First-principles data

Compound  Space group  System  Theory  Result  experiment
trigonal Ta9Ir2Cu  P-3c1  (0001) facet  r2SCAN meta-GGA  vacuum work function 3.90 eV  -
monoclinic NiAlTaO6  P2/c  -  r²SCAN+U  enthalpy of formation -2.42 eV per atom  -
tetragonal Sr3NiO5  I4/mmm  -  r²SCAN+U  max. atomic moment 1.36 μ_B; magnetization 0.00 T; min(E_non-FM) − E_FM -2 meV per magnetic atom  -
half-Heusler LiMgBi  F-43m  -  HSE06 hybrid DFT  calculated electronic band gap 0.72 eV  band gap = 0.4 eV (antifluorite type)
Hf2MnZn3  P63/mmc  -  r2SCAN meta-GGA  max. atomic moment 3.52 μ_B; magnetization 0.17 T; absolute value of the spin polarization at E_F 7 %; min(E_non-FM) − E_FM 165.5 meV per magnetic atom  -
hexagonal Sc2Te  P6_3/mmc  -  r²SCAN+rVV10  shear modulus 33 GPa; elastic modulus (E) 84 GPa  -
monoclinic SnRuTeO7  P2_1/c  -  r²SCAN+rVV10  volume 11.2 Å3/atom  -
Sc2Cr3S12  C2/m  (001) surface  r2SCAN meta-GGA  surface energy γ 0.12 J/m^2  -